When silicon dangling bond with two Si neighbors and one O neighbor, near the interface between Si(001) and HfO₂ (0.6 Å into the Si from interface 2, the lower (001) face of Si against HfO2, total charge 0, reaction: Si-H + HF → Si-F + H2) is calculated with RPBE (remark: one path at one site in one model; not checked against measurements), the energy of the initial state relative to the neutral passivated site alone and HF in the gas is 0.58 eV, the energy of the transition state relative to the neutral passivated site alone and HF in the gas is 1.48 eV, the energy of the final state relative to the neutral passivated site alone and HF in the gas is -0.69 eV and the reaction energy from separated reactants to separated products is -1.07 eV.